Computed values

crystal, space group, system, functional, remark, result
decomposition of Si2Cl6* to SiCl2SiCl3* + Cl* over silicon-terminated NbSi2(10-12) with preadsorbed fluorine (13.7 atoms/nm²), -, surface cell area 1.53 nm², rev-vdW-DF2, this method missed its lab check on clean surfaces' barriers; the surface itself rearranges; may include a further rebuilding of the surface; it binds differently on the clean surface, "transition-state destabilisation relative to the clean surface, both energies referenced to the gas (positive = less stable) 1.83 eV"
ligand exchange Rh(hfac)(CO)2 + AlCl3 → RhCl(CO)2 + Al(hfac)Cl2 in the gas phase, -, hfac: hexafluoroacetylacetonate, PW6B95-D3(BJ)//ωB97X-D3(BJ), not checked against measurements, "TS enthalpy at 298 K relative to separated reactants (singlet pathway, step 1 of 2) -74.6 kJ mol⁻¹"
fcc Ag symmetric tilt Σ5 (210)/[001] GB with O solute, -, 0.75 nm² per solute atom, RPBE, the same calculation in r2SCAN missed its lab check, "E_seg at the most stable segregation site, relative to an interstitial site in bulk Ag (negative if bound) -0.47 eV"
amorphous phase of MgSiO3, -, "one N2 molecule, most favorable site in one cell, center to nearest glass atom 2.58 Å before insertion, shortest contact after insertion 2.44 Å for N–Mg", rev-vdW-DF2 on r2SCAN+rVV10 geometries, not checked against measurements; a learned potential made the glass, "E_sol (vs. free gas, < 0 if bound) -0.17 eV"
bare monoclinic HfO2(-111), -, "Zr atom (bonded to 4 N, and to 2 O of the surface) of intact adsorbed Zr(NMe2)4, coverage 0.76 per nm²", HSE06 ΔSCF on r2SCAN+rVV10 geometries, "its lab check passed, but had no case like this; its calibration, in a metal, may not carry over; less sure for a transition metal in a compound", "Zr 3d5/2 binding energy (referenced to the vacuum level of the adsorbate-free surface, calibrated to one measured line) 185.77 eV"
"Li-Ti codoped zincblende GaN with 2.08% and 4.17% of the cations replaced, respectively", -, "unstressed, disorder represented by a single Ga45Ti2LiN48 quasirandom cell", r2SCAN+rVV10, -, mean Bader net atomic charge on gallium 1.65 e; mean Bader net atomic charge on lithium 0.87 e; mean Bader net atomic charge on titanium 2.04 e; mean Bader net atomic charge on nitrogen -1.65 e
low-cristobalite SiO2 (101) facet terminated by single silanols at 4.9/nm², -, "surface O atom (bonded to H and Si, and to W of the adsorbate; donating an H bond to O; 0.1 Å below the adsorbate-free surface's top heavy atom) beside the adsorbed product of the step O-WCl3(OH)* + H2O → O-WCl2(OH)2* + HCl (earlier: WCl5 binds at O-H and loses Cl as HCl, then H2O replaces the grafted group's Cl with OH, releasing HCl), θ = 0.61 nm⁻²", PBEsol ΔSCF on r2SCAN+rVV10 geometries, "its lab check passed, but had no case like this; the product may have lower forms", "O 1s binding energy (referenced to the vacuum level of the adsorbate-free surface, calibrated to one measured line) 539.39 eV; EB(O 1s) − EB(substrate O 1s) 1.44 eV"
sinoite (disilicon dinitride oxide), -, "(N_O–O_N) defect complex, charge +1, spin 1/2, about C1 symmetry, nucleus: Si with 3 N at 1.66 to 1.70 Å and 1 O at 1.78 Å, 1.66 Å from the atom with the most spin", PBEsol on HSE06 geometries, -, local spin population from Voronoi analysis 0.002 electrons
ordered In0.75Al0.25As, "P-43m, no. 215", "Nb_In, ordered alloy", DFT-HSE06, a charge may not be stable, highest stable defect charge state 2 e
Sb monomer at a close-packed step on Al(100), -, -, DFT-PBEsol, not checked against measurements, "E_ads at the step foot (vs. free atom, negative = bound) -3.902 eV"
"orthorhombic antipolar HfO2 (space group No. 61, Pbca) containing gadolinium on 6.25% of its cation sites and charge-balancing oxygen vacancies on 1.56% of its O sites", -, "film constrained in plane to the (111) net of the polar phase, biaxially strained by -1%, own lowest-energy orientation, alloy modeled by one Hf30Gd2O63 SQS", r2SCAN+rVV10, not checked against measurements, shortest lattice parameter of the pseudocubic cell 5.020 Å; bpc (apc ≤ bpc ≤ cpc) 5.057 Å; maximum pseudocubic lattice parameter 5.211 Å
the aqueous cleavage of the Si-Cl bond of Si(SiH3)3-Cl (a cluster model of silicon after a halogen's etch) by acid hydrolysis with H3O⁺, -, "6 further explicit waters, etchant at 1 mol/L, direct path with no adduct", ωB97M-V/SMD//B3LYP-D4, "this method missed its lab check; probably too high, as the hydronium must stay beside the bond", "G_rel of the reactant complex (RC) at 25 °C, with the infinitely separated reactants set to zero 29.5 kJ mol⁻¹; ΔG(separated reactants → TS, 25 °C) for concerted Si–O formation, Si–Cl cleavage and H transfer 47.4 kJ mol⁻¹; relative free energy of the product complex (PC) at 25 °C, with the sum of the isolated reactants set to zero 29.5 kJ mol⁻¹"
GaN(0001) with 3 F per 4 outermost Ga atoms, -, "ligand transfer F* + Hacac → acac* + HF, which hands acac to a top Ga atom (originally bonded to 3 N and 3 F), 1.40 nm² surface cell", rev-vdW-DF2//r2SCAN+rVV10, not checked against measurements; other bonds change too; the polar slab has an unscreened field, "overall reaction energy, separated reactants to separated products -1.37 eV; reaction energy from the separated reactants to the adsorbed products, before desorption -2.49 eV; energy to desorb the gaseous product 1.12 eV"
the gas-phase ion-pair formation e⁻ + YH(NMe2)2 → YH(NMe2)⁻ + NMe2⁺ (rearranged) + e⁻, -, -, r2SCAN-D4//ωB97X-D3(BJ), not checked against measurements, thermochemical reaction threshold ΔE(0 K) 8.86 eV
non-crystalline In-Zn oxide of metal composition In:Zn = 2:1, -, "In atom (bonded to 6 O; 2.78 Å from the defect) at an O vacancy (charge +2; the missing O was bonded to 4 In; nearest metals In at 2.3 Å, In at 2.4 Å, In at 2.5 Å, In at 2.8 Å and Zn at 3.4 Å)", DFT-r2SCAN, "such values missed their lab check, which had only other elements; a learned potential made the glass", quadrupole coupling constant C_Q of ¹¹⁵In -182 MHz; electric field gradient asymmetry parameter 0.41
hexagonal lanthanum(III) oxide, "P-3m1, no. 164", "C_O, charge 0, spin 1, on the O site with 6 La at a mean 2.73 Å, about C2h symmetry, nucleus: O with 4 La at 2.36 to 2.43 Å, 4.6 Å from the atom with the most spin, mean of 4 alike", DFT-HSE06, -, isotropic ¹⁷O HFCC -0.45 MHz; ¹⁷O dipolar hyperfine coupling T (A∥ = a_iso + 2T) -0.24 MHz; e²qQ/h for ¹⁷O -0.48 MHz; asymmetry parameter η 0.17; local spin population from Voronoi analysis 0.003 electrons; atomic p spin population ρp (PAW sphere) 0.002 electrons
CuAu-type In0.5Ga0.5As, -, "Pd_Ga, spin-polarized, total moment 1 μB at charge state 0 and 0 μB at charge state -1", r2SCAN + one-dimensional multiphonon theory with HSE06 coupling, "one charge would lose its carrier to a band; other routes probably dominate; such values missed their lab check badly, and real capture can be far faster", "direct non-radiative multiphonon capture cross-section for electrons at 300 K, defect initially in charge state 0 1.2e-21 cm²"
"N/F anion-codoped Pca21 ZrO2, N on 1.56% and F on 1.56% of the anion sublattice", -, "free of stress, Zr32O62NF per cell, easiest unconstrained route found for 180° polarization switching in 32 formula units", DFT (LDA), not checked against measurements; its saddle is one of uniform reversal, ΔEsw (switching barrier) 36.1 meV per formula unit
Si (elemental silicon), -, "(Au_Si–In_Si) defect complex, most stable configuration of each charge state", DFT-HSE06, -, "lowest principal value of the elastic dipole tensor for q = +1, EF = E_VBM (positive = expansive) 3.7 eV; intermediate principal value of the force dipole tensor (elastic dipole, positive for dilation of the crystal) in the +1 charge state, EF at the valence band top 7.2 eV; highest principal component of the elastic dipole tensor, P_max (charge state +1, Fermi level at the valence band maximum, positive for expansion of the host) 15.4 eV"
O-decorated Σ9 (221)[1-10] symmetric tilt grain boundary in fcc Ir, -, "on Ir sites, solute coverage 2.25 atoms/nm²", LAK + Landauer transport, the same calculation in r2SCAN missed its lab check on pure metals' clean boundaries; may not be converged, RA_doped − RA_clean 0.088 fΩ m²; specific resistance (resistance × area) 0.762 fΩ m²; mean electron reflection probability 59.5 %; Landauer conductance per unit area 0.7806 ×10¹⁵ S/m²
reactant complex of the gas-phase insertion WH2Cp2 + SiF2 → WH(SiHF2)Cp2, -, 2S+1 = 1, r2SCAN-D4//ωB97X-D3(BJ), not checked against measurements, H − H(separated reactants) at 298 K -59.5 kJ mol⁻¹
NH3 adsorbed on Rh(211) precovered with hexafluoroacetylacetonate at 1.7 per nm², -, "1.78 nm² cell, hfac: hexafluoroacetylacetonate", rev-vdW-DF2, this method missed its lab check on clean surfaces; the layer has a lower arrangement that the search missed; the search may have missed a lower arrangement of the layer; the clean surface's cell may differ in width, "change in adsorbate binding energy from the clean surface (positive = weakened, negative = strengthened) -0.43 eV"
Mo (molybdenum), "Im-3m, no. 229", "copper atoms randomly occupying molybdenum lattice sites, defect-to-lattice-site ratio 3.0:100", DFT-PBEsol, -, Fermi-level DOS per atom 0.58 states/(eV atom)
otherwise adsorbate-free InN(10-10) surface, -, "reaction In(CH3)3(g) + NH2* → NH(In(CH3)2)* + CH4(g) (exchange with a surface group; the two bonds swap partners) at a surface In atom, N-H at a neighbouring site, 1.61 nm² periodic surface cell", HSE06-D3(BJ)//r2SCAN+rVV10, not checked against measurements; other bonds change too; the surface rearranged as it relaxed, "reaction energy ΔE, separated reactants → separated products -1.90 eV; reaction energy from separated reactants to adsorbed products, before desorption -2.20 eV; desorption energy of the volatile product 0.30 eV"
P atom inserted into amorphous TiB2, -, "optimized from starting points in the largest free-volume pockets, avg. over sites", DFT-r2SCAN, this method missed its lab check; a learned potential made the glass; the glass settled further at some sites; single hops understate the barrier to diffusion, minimum migration energy for one hop 1.68 eV
non-crystalline In-Ga oxide of metal composition In:Ga = 1:5, -, "Ga atom (bonded to 5 O at 1.88 to 2.13 Å), no defects, quench #8", HSE06 on r2SCAN geometries, such values missed their lab check; a learned potential made the glass, ⁷¹Ga quadrupolar coupling constant C_Q 14.0 MHz
perovskite SrTiO3 with 4 Ca for Sr in 8 formula units, -, "one quasi-random cell, (111) film clamped to the lattice of SrRuO3, space group P1", r2SCAN+rVV10, not checked against measurements, ⟨σ∥⟩ (tension positive) 3.8 GPa; externally imposed biaxial lattice strain (tension taken as positive) 1.09 %
β-Si3N4(0001) with respective NH2 and NH surface densities of 6.0 and 6.0 nm⁻², -, "reaction N-H* + Zr(OMe)4 → N-Zr(OMe)3* + MeOH (first ligand exchange), 1.50 nm² supercell", HSE06-D3(BJ)//r2SCAN+rVV10 with a ωB97M-V cluster correction, "r2SCAN+rVV10 missed its lab check on barriers; the path ends above the lowest product, and the step's own rise may be far lower", "overall kinetic barrier (largest E_later − E_earlier over all pairs of states, counting desorption) 1.35 eV"
amorphous In-Ga-Zn oxide (In:Ga:Zn = 1:3:6), -, "Zn atom (bonded to 4 O; 3.13 Å from the defect) at interstitial H (charge -1; as a hydroxyl; nearest metals Zn at 2.4 Å, Zn at 2.4 Å, Ga at 2.6 Å, In at 2.7 Å and Ga at 3.0 Å)", DFT-r2SCAN, "not checked against measurements; a learned potential made the glass; metals trap two of the electrons, and in HSE06 such forms are almost never as stable as charge +1; includes a lasting rearrangement of the glass; without the cell's charged background, about 0.2 eV higher per unit of positive charge; with the core hole its sign may differ", initial-state Zn 1s core-level binding energy shift relative to the Zn average in the defect-free film 0.18 eV; initial-state Zn 1s core-level binding energy shift relative to the same atom in the defect-free structure -0.26 eV
ordered Sc0.125Al0.875N, "Cm, no. 8", "Au_Al, atomically ordered alloy, substitution at the 2a Wyckoff site, 4 neighbouring N atoms, average site–N distance 1.91 Å", r2SCAN with HSE06 band edges, -, lowest stable defect charge state -2 e
bare (100) surface of ZrN, -, "ordered monolayer of the carboxylic acid C9H18O2 (R-COOH → RCOO* + ½ H2, R = octyl), molecular coverage 3.82 nm⁻², 2 per periodic cell", r2SCAN+rVV10 on rev-vdW-DF2 geometries, not checked against measurements, SAM formation energy per molecule vs the unfunctionalized surface and gas-phase precursor (negative if exothermic) -3.75 eV; work function of the bare surface 2.28 eV
Ge substituting for one Ti atom 2.8 Å beneath the Si/Ti-terminated (131) surface of C54 TiSi2, -, "off-site relaxation of Ge, indices for a cell with a < b < c", BEEF-vdW on rescaled rev-vdW-DF2 geometries, "the same calculation in rev-vdW-DF2 missed its lab check on pure metals; metastable, as a structure with a displaced host atom lies lower", "reaction energy ΔE for host + Ge(s) → Ge-substituted host + Ti(s) 4.10 eV; seg. energy (ref. like site at depth 4.6 Å, negative favors this site) 0.05 eV"